Simulation summary

crystal, space group, system, theory, result, experiment
Rb2HfTeO6, "Fm-3m, cubic", -, r2SCAN, ρ 7.15 g/cm³; decomposition energy ΔE_d (compound minus competing phases) 14 meV per atom; cohesive energy per atom 4.91 eV per atom, -
K11Nd2As3, "P-3m1, trigonal", -, r2SCAN, ρ 1.72 g/cm³; decomposition energy ΔE_d (compound minus competing phases) 119 meV per atom; density of states at the Fermi level 0.64 per eV per atom, -
Ce4Ni15Al5, Cmmm, -, r2SCAN, ρ 7.62 g/cm³; decomposition energy ΔE_d (compound minus competing phases) 21 meV per atom; cohesive energy per atom 4.79 eV per atom; density of states at the Fermi level 1.00 per eV per atom, -
CaNi2Pt3, "P6/mmm, hexagonal", -, r2SCAN, ρ 12.54 g/cm³; cohesive energy per atom 5.24 eV per atom; density of states at the Fermi level 0.581 per eV per atom, -
SrNiMnN2, "Pmmn, orthorhombic", -, r2SCAN, ρ 4.89 g/cm³; cohesive energy per atom 4.38 eV per atom; density of states at the Fermi level 0.336 per eV per atom, -
LaThAl2, "Pmmn, orthorhombic", -, PBEsol, ρ 6.55 g/cm³; density of states at the Fermi level 1.01 per eV per atom, -
KPtGe2, "R-3m, rhombohedral", -, r2SCAN+rVV10, ρ 6.69 g/cm³; decomposition energy ΔE_d (compound minus competing phases) 38 meV per atom; cohesive energy per atom 4.13 eV per atom; density of states at the Fermi level 0.40 per eV per atom, -
RbNa3Pt2C4, "Pm, monoclinic", -, r2SCAN+rVV10, ρ 4.90 g/cm³; decomposition energy ΔE_d (compound minus competing phases) 77 meV per atom; cohesive energy per atom 4.79 eV per atom, -
Cd2B2O5, P-1, -, r2SCAN+rVV10, ρ 5.22 g/cm³; decomposition energy ΔE_d (compound minus competing phases) 7 meV per atom; cohesive energy per atom 5.37 eV per atom, -
Cr4SiB4, "P42/mmc, tetragonal", nonmagnetic calculation, PBE, ρ 5.94 g/cm³; cohesive energy per atom 5.58 eV per atom; density of states at the Fermi level 0.60 per eV per atom, -
K2MgPdF6, "Pmma, orthorhombic", -, r2SCAN, ρ 3.76 g/cm³; cohesive energy per atom 4.08 eV per atom, -
Re2Al, I4/mmm, -, r2SCAN, ρ 15.57 g/cm³; cohesive energy per atom 6.53 eV per atom; density of states at the Fermi level 0.46 per eV per atom, -
Ba2YInSe5, "Cmc21, orthorhombic", -, r2SCAN, ρ 5.30 g/cm³; decomposition energy ΔE_d (compound minus competing phases) -4 meV per atom; cohesive energy per atom 4.51 eV per atom, -
Rb2SrS4, "I-42d, tetragonal", -, r2SCAN, ρ 2.91 g/cm³; decomposition energy ΔE_d (compound minus competing phases) 50 meV per atom; cohesive energy per atom 3.49 eV per atom, -
Th2Cu2ZnGe, "P-6m2, hexagonal", -, r2SCAN, ρ 9.70 g/cm³; decomposition energy ΔE_d (compound minus competing phases) 54 meV per atom; cohesive energy per atom 4.58 eV per atom; density of states at the Fermi level 0.83 per eV per atom, -
Pb2MnNbO6, P1, -, r2SCAN+rVV10, ρ 8.61 g/cm³; cohesive energy per atom 5.46 eV per atom, -
FeAl3O6, R-3, -, r2SCAN+U, ρ 4.32 g/cm³; decomposition energy ΔE_d (compound minus competing phases) 28 meV per atom, -
HfCo5, "P6/mmm, hexagonal", -, r2SCAN, ρ 10.26 g/cm³; decomposition energy ΔE_d (compound minus competing phases) 90 meV per atom; cohesive energy per atom 5.08 eV per atom; density of states at the Fermi level 1.05 per eV per atom, -
Sc3Ni3Ga2Si, "P-62m, hexagonal", -, r2SCAN, ρ 5.79 g/cm³; decomposition energy ΔE_d (compound minus competing phases) 87 meV per atom; cohesive energy per atom 4.71 eV per atom; density of states at the Fermi level 0.57 per eV per atom, -
NaBiS2, Fd-3m, -, PBE, ρ 5.04 g/cm³; cohesive energy per atom 3.19 eV per atom, -
CsInSe2, Immm, -, r2SCAN+rVV10, ρ 4.90 g/cm³; cohesive energy per atom 3.33 eV per atom, -
Ca2VSbO6, P21, no spin, r2SCAN, ρ 3.92 g/cm³; cohesive energy per atom 5.56 eV per atom, -
Li3TaS4, "P21/m, monoclinic", nonmagnetic calculation, r2SCAN, ρ 3.57 g/cm³; cohesive energy per atom 4.35 eV per atom, -
Ra2BiO3I, "P21, monoclinic", -, r2SCAN+rVV10, ρ 7.66 g/cm³; decomposition energy ΔE_d (compound minus competing phases) -20 meV per atom; cohesive energy per atom 4.49 eV per atom, -
Cs5At4Cl, "P4/mmm, tetragonal", -, r2SCAN+rVV10, ρ 5.47 g/cm³; decomposition energy ΔE_d (compound minus competing phases) 21 meV per atom, -
TiCl2F, "P42/mmc, tetragonal", -, r2SCAN+U, ρ 2.64 g/cm³; decomposition energy ΔE_d (compound minus competing phases) 31 meV per atom, -
BaRh5Ge2Sb, Cmcm, -, r2SCAN, ρ 9.04 g/cm³; cohesive energy per atom 4.99 eV per atom; density of states at the Fermi level 0.62 per eV per atom, -
Na3LaMn3O3(AsO4)3, "P63/m, hexagonal", -, r2SCAN+U, ρ 4.22 g/cm³; decomposition energy ΔE_d (compound minus competing phases) -19 meV per atom, -
Ca2FeGaO5, Ima2, -, r2SCAN, ρ 4.30 g/cm³; decomposition energy ΔE_d (compound minus competing phases) -1 meV per atom; cohesive energy per atom 5.41 eV per atom, -
FeWO4Cl, "P4/nmm, tetragonal", -, r2SCAN, ρ 4.73 g/cm³; cohesive energy per atom 5.52 eV per atom, -
Fe2OCl4, "C2/m, monoclinic", -, r2SCAN+U+rVV10, ρ 3.13 g/cm³; decomposition energy ΔE_d (compound minus competing phases) 67 meV per atom, -
(PCl4)(ICl2), "P-421m, tetragonal", -, r2SCAN+D4, ρ 2.49 g/cm³; decomposition energy ΔE_d (compound minus competing phases) -23 meV per atom, "density = 2.53 g/cm³ (tetragonal, single crystal, X-ray density from lattice constants, X-ray diffraction)"